DFT results

compound, system, functional, remark, result
SOCl₂ on Si(100)-(2×1) bearing an OH–H pair on every dimer in the same-side (non-alternating) arrangement along the row, molecularly adsorbed at 0.85 per nm², ωB97M-V//r²SCAN+rVV10, "not checked against measurements; at best metastable, as a reacted form is lower in r2SCAN+rVV10", adsorption energy (negative if bound) -0.58 eV
[AlMe2(OiPr)]2 adsorbed on α-cristobalite SiO2(101) with 4.9 single silanols per nm², molecularly adsorbed at 0.61 per nm², r²SCAN+rVV10, this method missed its lab check, adsorption energy (negative if bound) -0.95 eV
"HfF₄ adsorbed on hydroxylated m-HfO₂(1̄11), 2.3 terminal + 2.3 bridging OH nm⁻²", molecularly adsorbed at 0.76 per nm², HSE06-D3//r²SCAN+rVV10, not checked against measurements, adsorption energy (negative if bound) -3.56 eV
SiH2I2 adsorbed on Ru/Si-terminated CsCl-type RuSi(110), -, rev-vdW-DF2, this method missed its lab check, "adsorption energy (negative if bound) -1.89 eV; formation energy (against HI(g), SiH4(g) and H2(g)) -3.22 eV"
Al(CH₃CH(CH₂)CH₃)Cl₂ adsorbate on IrAl(110) with mixed Al/Ir termination, -, RPBE//rev-vdW-DF2, the same calculation in rev-vdW-DF2 missed its lab check, "adsorption energy (negative if bound) -0.77 eV; formation energy (against Al(s), CH4(g), HCl(g) and H2(g)) 0.28 eV"
thiophene adsorbed on bare α-MoO3(010), "coverage 0.77 per nm², intact", rev-vdW-DF2//r²SCAN+rVV10, "not checked against measurements; the gap nearly closes, so it's sensitive to the cell and method", adsorption energy (negative if bound) -0.30 eV
"atomic H adsorbed on diamond(111), with one H on each top C atom", coverage of 1.14 nm⁻², rev-vdW-DF2//r²SCAN+rVV10, not checked against measurements, adsorption energy (negative if bound) -0.14 eV; adsorption energy (against half a free H2 molecule) 2.29 eV
"H2 adsorbed on Ge(100)-(2×1), with one H on each dimer atom", "coverage 0.78 per nm², intact", ωB97M-V//r²SCAN+rVV10, not checked against measurements, adsorption energy (negative if bound) -0.09 eV